DFT-r2SCAN predicts that monoclinic Mo6FeRh3N2 in P21, no. 4 has a magnetic moment at the Fe site of 3.09 μB.
DFT-HSE06 predicts that tetragonal AgSbOSe in P4/nmm, no. 129 has a calculated bandgap energy of 0.67 eV.
DFT-r2SCAN predicts that orthorhombic La4SnCBi in Cmcm, no. 63 has a ΔHf of -0.77 eV per atom.
DFT-HSE06 gives monoclinic RbKVSe2S in C2/m, no. 12 a calculated bandgap energy of 1.95 eV.
DFT-r2SCAN predicts that hexagonal Ba4Al3Ge5 in P-6m2, no. 187 has a PDOS(EF) of barium 5d orbitals per eV per atom of Ba of 0.60, a PDOS(EF) of aluminum 3p orbitals per eV per atom of Al of 0.31, a PDOS(EF) of germanium 4s orbitals per eV per atom of Ge of 0.051 and a PDOS(EF) of germanium 4p orbitals per eV per atom of Ge of 0.22.
DFT-r2SCAN gives cubic V3Cu2N in P4132, no. 213 an avg. Bader vol. (V) of 9.9 Å³, an avg. Bader vol. (Cu) of 13.6 Å³ and an avg. Bader vol. (N) of 9.6 Å³.
DFT-r2SCAN gives cubic VMnIrZn in F-43m, no. 216 a C_abs/V of a small sphere in water (400–700 nm) of 11 μm²/μm³ and a C_abs/V of a small sphere in water (700–1350 nm) of 7.0 μm²/μm³.
DFT-HSE06 predicts that tetragonal Cs2MoSCl5 in I4mm, no. 107 has a calculated smallest valence-to-conduction band separation at the same k-point of 2.18 eV.